Calculated properties

When the complex formed by nitrogen incorporated on the oxygen sublattice and fluorine incorporated on the oxygen sublattice in m-ZrO2 (charge +1, spin 1/2, on the O site with 3 Zr at a mean 2.09 Å and the O site with 3 Zr at a mean 2.09 Å, about C1 symmetry, nucleus: N with 3 Zr at 2.13 to 2.20 Å, part of the defect and with the most spin) is calculated with HSE06 (remark: this charge is never the stable one), the isotropic ¹⁴N hfcc is 16.7 MHz, the ¹⁴N dipolar HFCC A_dip (A∥ = A_iso + 2A_dip) is 36.3 MHz, the ¹⁴N NQCC is 6.37 MHz, the asymmetry parameter η is 0.01, the Voronoi atomic spin population ρ is 0.855 electrons and the integrated s spin density inside the atomic PAW sphere is 0.016 electrons.

When antimony incorporated on the tantalum sublattice in titanium tantalum nitride (TiTaN2) (space group I41/amd, no. 141) (alloy with an ordered atomic arrangement) is calculated with r²SCAN, the net Bader charge of antimony is 2.20 e, the Sb magnetic moment is 0 Bohr magnetons, the V_rel is 6.6 Å3 and the shortest antimony-nitrogen distance is 2.15 Å.

We ran harmonic transition-state theory on RPBE//rev-vdW-DF2 on *RuH2(PF3)4 → *RuH(PF3)4 + *H on the Al/Ru-terminated RuAl(110) facet (remark: a pose with a barely broken bond is lower; an earlier saddle may be higher; further bonds break past the saddle; the reactant is unbound in this method, so this means little) and found that its log10 kf(200 °C) in s⁻¹ is 11.2, its log10 kf(300 °C) in s⁻¹ is 11.5 and its log10 kf(400 °C) in s⁻¹ is 11.7.

We ran r²SCAN on B-doped InGaZnO4 (R3m, 11.1% of Ga sites substituted, 1.4×10²¹ cm⁻³) (Ga/Zn layer-ordered crystal, periodic neutral dopants on Cs sites, pristine r2SCAN cell, no SOC) (remark: not checked against measurements; another form is close in energy, and other methods may prefer it) and found that its host-band free-carrier density normalised to the dopant density is 0.00.

When C on Si's site next to Ga on Si's site in 4H-SiC (space group P63mc) (in its lowest form at each charge) is calculated with HSE06 (remark: its two charges lie on unlike sites or axes; not checked against measurements), the (0/−) level relative to the valence band maximum is 0.52 eV, the shift per unit pressure of the (0/-1) defect level measured from the valence band edge, ET − EV is 0 meV/GPa and the d(EC − ET)/dp, 0/-1 level is 2 meV/GPa.

When an O atom (neighbours Ga at 1.87 Å (which has 5 O), Zn at 1.88 Å (4 O), Zn at 1.90 Å (5 O); 3.7 Å from the defect) at an O vacancy holding one H (charge +1; as H on metal; the missing O was bonded to 1 In and 3 Zn; nearest metals Zn at 1.9 Å, Zn at 2.3 Å, Zn at 2.5 Å, In at 2.8 Å and Zn at 3.8 Å) in amorphous indium gallium zinc oxide with an atomic ratio of In:Ga:Zn = 2:1:2 is calculated with HSE06 ΔSCF on r2SCAN geometries (remark: not checked against measurements; a learned potential made the glass; without the cell's charged background, about 0.2 eV higher per unit of positive charge), the core-electron binding energy shift ΔCEBE of O 1s from the O mean in the defect-free film is -0.49 eV.

When the reaction Co(acac)3* → Co(CH3C(O)CC(CH3)O)(acac)2* + H* on Co/Si-terminated CoSi2(110) (acac: acetylacetonate) is calculated with harmonic transition-state theory on RPBE//rev-vdW-DF2, the 300 °C reverse rate constant per site at unit coverages, log10(k/s⁻¹) is -3.7 and the reactive sticking coefficient at 300 °C (log10) is -30.6.

We ran optB86b-vdW on a parallel WSi2N4 bilayer sliding from AbBcBbA BcCaCcB to AbBcBbA CaAbAaC stacking (P = 4 GPa along the layer normal, ABC notation starting at the bottom, uppercase for anion sites) (remark: not checked against measurements) and found that its shear domain-wall energy per unit length in the FK model is 2.320 eV/nm, its tensile-type domain boundary energy (Frenkel-Kontorova) is 3.868 eV/nm and its width of a tensile stacking boundary according to the Frenkel-Kontorova model is 8.35 nm.

We ran binary-encounter-Bethe (BEB) theory on G0W0 levels//ωB97X-D3(BJ) on gaseous MoMeCl (name: chloro(methyl)molybdenum) (remark: not checked against measurements) and found that its total electron impact ionisation cross-section at 10 eV is 0.422 Å², its total electron impact ionisation cross-section at 12 eV is 1.33 Å², its total electron impact ionisation cross-section at 15 eV is 3.44 Å², its total electron impact ionisation cross-section at 20 eV is 6.63 Å², its total electron impact ionisation cross-section at 30 eV is 10.5 Å² and its total electron impact ionisation cross-section at 50 eV is 13.1 Å².

We ran LAK on r2SCAN geometries on a Ga atom (neighbours O at 1.84, 1.84 and 1.86 Å; H at 1.58 Å; nearest metal Zn at 2.84 Å; 1.58 Å from the defect) at an O vacancy holding two H (charge 0; as two H on metals; the missing O was bonded to 1 Ga and 3 Zn; nearest metals Zn at 1.6 Å, Ga at 2.0 Å, Zn at 2.2 Å, Zn at 2.3 Å and Ga at 3.3 Å) in amorphous oxide of Ga and Zn in the atomic ratio 1:5 (remark: such values missed their lab check; a learned potential made the glass) and found that its ⁷¹Ga NMR quadrupolar coupling parameter C_Q is -17.0 MHz and its electric field gradient asymmetry parameter is 0.66.

When the complex formed by a silicon antisite on the hafnium site and a silicon antisite on the hafnium site in HfSiO4 (space group I41/amd, no. 141) (charge +3, spin 3/2, about C1 symmetry, nucleus: Hf with 8 O at 2.04 to 2.33 Å, 4.05 Å from the atom with the most spin) is calculated with r2SCAN on HSE06 geometries, the Voronoi atomic spin population ρ is -0.020 electrons.

We ran r2SCAN on r2SCAN+rVV10 geometries on an F atom (bonded to Cl, and to Hf of the surface; F-Cl 1.93 Å, F-surface Hf 2.20 Å) of intact adsorbed ClF3 on pristine (-111) facet of m-HfO2 (at a coverage of 0.76/nm²) (remark: at best metastable, as a reacted form is lower; less sure, as electrons probably drifted into a level that the hole pulls down) and found that its final-state Bader charge of F, including the core-hole charge is 0.02 e and its extra electrons in the adsorbate's Bader volumes with the core hole relative to the ground state (overestimate of charge transfer) is 0.33.

We ran PBEsol on HSE06 geometries on the complex formed by an oxygen self-interstitial and hafnium incorporated on the aluminum sublattice in corundum (Al2O3) (+2 charge state, S = 1/2, symmetry close to C1) and found that its N↑ − N↓ summed over all Al atoms is 0.01 electrons, its N↑ − N↓ summed over all Hf atoms is 0.00 electrons and its N↑ − N↓ summed over all O atoms is 0.99 electrons.

We ran ωB97M-V/SMD//B3LYP-D4 on the aqueous cleavage of the Si-O bond of Si(OH)2-O in the ring Si(OH)2O(SiH2O) (a cluster model of strained SiO2) by OH⁻ with N(CH3)4⁺ (with 3 extra water molecules treated explicitly, 1 mol L⁻¹ preassembled etchant, via an associative pathway) (remark: this method missed its lab check) and found that its activation free energy at 25 °C (largest rise from the reactants or any earlier minimum) is 37.3 kJ/mol and its per-bond log10 TST rate (rate in s⁻¹) for 1 M preassociated etchant at T = 25 °C is 6.3.

We ran transition-state theory on PBEsol with r2SCAN+rVV10's prefactor on a single Cr atom adsorbed at a close-packed step of Cu(100) (remark: the same calculation in r2SCAN+rVV10 missed its lab check on barriers) and found that its step-down hop rate per path at 25 °C is 0.077 s⁻¹, its step-down hop rate per path at 100 °C is 43 s⁻¹, its step-down hop rate per path at 250 °C is 60000 s⁻¹ and its step-down hop rate per path at 400 °C is 3.3e+06 s⁻¹.

When V_N near the Si3N4/Al0.25Ga0.75N interface on the polar faces of Al0.25Ga0.75N (5.3 Å into the amorphous Si3N4 from interface 2, the N face, (000-1), of Al0.25Ga0.75N against Si3N4, total charge +2, reaction: H in the N vacancy → the vacancy + H on a nearby anion) is calculated with r²SCAN (remark: one path at one site in one model; a route with other bond changes is lower; the products have a lower arrangement; not checked against measurements), the activation energy for the reverse reaction, Ea,r is 1.28 eV.

We ran ωB97M-V/C-PCM//B3LYP-D4 on the aqueous reaction of the HF2⁻ ion with GeF3–OSi(OH)3 (a molecular model of germanium silicate) to cleave the Ge–O linkage (3 extra explicit H2O, [etchant] = 1 M, associative alternative to the lowest pathway found) (remark: this method missed its lab check; rough, as a constrained structure stands in for a saddle) and found that its activation free energy at 25 °C (largest rise from the reactants or any earlier minimum) is 41.7 kJ/mol.

We ran HSE06 on the complex formed by the oxygen vacancy and magnesium incorporated on the hafnium sublattice in ordered Hf0.5Zr0.5O2 (space group Pc, no. 7) (polar orthorhombic phase, Hf and Zr in alternate (001) planes, charge -1, spin 1/2, on the O site with 2 Hf and 1 Zr at a mean 2.11 Å, about C1 symmetry, nucleus: O with 2 Hf at 2.12 to 2.24 Å and 2 Zr at 2.15 to 2.23 Å, 2.23 Å from the atom with the most spin) and found that its ¹⁷O hyperfine coupling (Axx + Ayy + Azz)/3 is -11.2 MHz, its axial component of the ¹⁷O hyperfine tensor, (A∥ − A_iso)/2 is -1.24 MHz, its ¹⁷O quadrupole coupling constant is -1.32 MHz, its asymmetry parameter η is 0.16, its Voronoi atomic spin population ρ is 0.010 electrons and its integrated s spin density inside the atomic PAW sphere is 0.001 electrons.

We ran PBEsol on r2SCAN geometries on one impact of a neutral 50 eV Xe atom on Si(100)-(2×1):Cl with one Cl per dimer Si atom (incident at 0° to the surface normal, trajectory 1.91 Å and 0.14 Å from two Si atoms at depths of 1.2 Å and 2.5 Å below the top respectively, 0 K slab, snapshot at peak projectile force) (remark: not checked against measurements; one trajectory, not a mean) and found that its potential energy referenced to the undisturbed surface and a distant projectile is 14.58 eV.

We ran rev-vdW-DF2 on the band of the symmetric Mo-O stretch of O bonded to C and two Mo (2 modes per cell) at the reacting site after the step Ru(dmbd)(CO)3 → Ru(dmbd)(CO)2* + CO* (dmbd = 2,3-dimethylbutadiene) on pristine Mo(110) (cell area 1.1 nm²) (remark: the product may have lower forms) and found that its average interatomic distance in the bonds that stretch is 2.196 Å.

We ran PBE0-D3(BJ)//ωB97X-D3(BJ) on the gas-phase oxidative addition Ru(chd)(CO)2 + PH3 → RuH(PH2)(chd)(CO)2 (chd: 1,3-cyclohexadiene) (remark: the same calculation in ωB97M-V missed its lab check on transition metals' reaction enthalpies; a species has a lower, rearranged form; the path may end in a higher isomer of the product) and found that its ΔHr(T = 298 K) is -78.8 kJ/mol.

When an O atom (neighbours Ga at 1.98 Å (which has 6 O), In at 2.11 Å (5 O), In at 2.12 Å (5 O)) in amorphous oxide of In and Ga in the atomic ratio 1:5 (defect-free quenched configuration #7, spectral broadening 1 eV, measured ZnO peak used as the energy calibration standard) is calculated with r2SCAN with a full core hole (remark: not checked against measurements; a learned potential made the glass), the O K-edge absorption cross section at the 1st of 4 peaks is 0.76 Mb, the oxygen K-edge photoabsorption cross section at peak 2 of 4 is 0.88 Mb, the O K-edge XANES peak cross-section (peak 3 of 4) is 0.70 Mb and the cross section at the 4th of 4 maxima in the O K-edge XANES is 0.34 Mb.

When gaseous HfF4(PH3) (name: tetrafluoro(phosphine)hafnium) is calculated with CCSD(T)//ωB97X-D3(BJ) (remark: not checked against measurements), the ionization energy without geometry relaxation is 11.81 eV, the adiabatic IP (cation fragments into a weakly bound complex) is 9.81 eV, the adiabatic EA is 0.18 eV and the anion VDE is 1.26 eV.

We ran ωB97M-V/SMD//B3LYP-D4 with no outer waters on aqueous-phase [Sc(NH2O)(H2O)5]2+ (distorted pentagonal bipyramidal, singlet, ligand bound by 1 O on N and 1 amine N; ligand, in any protonation state: hydroxylamine) and found that its Wiberg bond order from Sc to the ligand's O on N is 0.66, its Sc–N(amino) WBI is 0.39, its lowest Sc–OH2 Wiberg bond index is 0.28 and its Sc–H₂O Wiberg bond order (highest value) is 0.35.

We ran r2SCAN+rVV10 on rock salt-type Al0.75Sc0.25N:Mg,Hf (4.17% Mg, 4.17% Hf, relative to all cations) (relaxed lattice parameters and positions (zero stress), one Al32Sc12Hf2Mg2N48 SQS, no configurational averaging) (remark: not checked against measurements) and found that its lattice constant a is 4.208 Å.

We ran optB88-vdW//rev-vdW-DF2 on SiCl4 adsorbed on Si-terminated Mo3Si(110) precovered with 4.4 Cl per nm² (1.35 nm² cell) (remark: the same calculation in rev-vdW-DF2 missed its lab check on clean surfaces) and found that its energy of adsorption (negative = exothermic) is -0.65 eV.

When the elementary step SiH3CH3* → CH3* + SiH3* over the Si termination of NiSi2(111) covered by an additional 15.6 Si atoms per nm² (surface cell area 1.15 nm²) is calculated with RPBE//rev-vdW-DF2 (remark: the reactant is unbound in this method, so this means little), the intrinsic activation energy of the surface step, from the adsorbed reactant is 2.06 eV.

When an In atom (bonded to 5 O at 2.11 to 2.34 Å; 2.8 Å from the defect's centre; 3.4 Å into the amorphous In2O3 from the interface) at an O vacancy with 2 N in place of 2 O beside it (charge +5; spin moment 1 μB; 0.7 Å into the amorphous In2O3 from the interface) in a stack of bilayer of a-HfO2 on top of a-In2O3 is calculated with HSE06 (remark: one small model of the interface; includes a wider rearrangement of the stack; an unsure alignment; atoms move off their sites; the defect has rebonded away from its first site), the ground-state IAO charge of In is 1.26 e.

When Ag on Zn's site next to Al on Zn's site in wurtzite ZnO (space group P63mc) (in its lowest form at each charge) is calculated with HSE06 (remark: it may have changed its form; not checked against measurements), the change in defect formation energy at -2% biaxial strain in the (001) plane for charge state +1, with the Fermi level at the VBM is 77 meV.

When the complex formed by the nitrogen vacancy and aluminum incorporated on the gallium sublattice in gallium nitride (GaN) (overall spin moment 1 μB when the defect charge is +2, 0 μB when it is +1) is calculated with HISS + one-dimensional multiphonon theory with HSE06 coupling (remark: one charge is never the lowest (negative U); the pair isn't bound at some charges; such values missed their lab check badly, and real capture can be far faster), the direct MPE hole capture cross section at 300 K (initial charge +1) is 4.9e-19 cm².

We ran r2SCAN+rVV10 on polar orthorhombic (Pca21) ZrO2 with Ba on 6.25% of the cation sites and compensating vacancies on 3.12% of the O sites ((111) film at -2% biaxial strain, one quasi-random Zr30Ba2O62 cell) and found that its mean Ba bond length is 2.597 Å.

When an H atom (of a hydroxyl; nearest O at 0.973 and 2.28 Å; its O has Ga at 1.89 Å (which has 4 O), Ga at 1.89 Å (4 O)) at interstitial H (charge +1; as a hydroxyl; nearest metals Ga at 2.4 Å, Ga at 2.4 Å, Ga at 2.8 Å, Ga at 3.0 Å and Ga at 3.1 Å) in amorphous oxide of Ga and Zn in the atomic ratio 5:1 is calculated with LAK on r2SCAN geometries (remark: such values missed their lab check, which had only other elements; a learned potential made the glass), the NQCC C_Q for ²H is 0.275 MHz and the electric field gradient asymmetry parameter is 0.10.